| compound | space group | system | functional | remark | result |
|---|---|---|---|---|---|
| Mg3Zn3S4Se2 | Cm | - | HSE06 | doubtful: the k-mesh, or the interpolation on it, may be too coarse | calculated largest eigenvalue gap in the neighborhood of the Fermi level 3.353 eV |
| In3GaAl2N6 | C2 | Cd substituting for Al, 1 in 8 | HSE06 | doubtful: a missing or small moment may come from starting with too little spin, or none | calculated largest eigenvalue gap in the neighborhood of the Fermi level 1.695 eV; calculated ε(lowest unoccupied) − ε(highest occupied) 0.000 eV |
| In2AlAs3 | P63mc | Cd substituting for In (site 1 of 2), 1 in 16 | HSEsol | doubtful | calculated largest eigenvalue gap in the neighborhood of the Fermi level 0.749 eV; total spin moment ms of the cell 0.000 μ_B; maximum local spin moment 0.000 μ_B |
| orthorhombic ZnSiO3 | Ibam, no. 72 | point defect Se_Si, 1 of 8 replaced | DSH | - | calculated largest eigenvalue gap in the neighborhood of the Fermi level 7.177 eV; calculated ε(lowest unoccupied) − ε(highest occupied) 7.177 eV |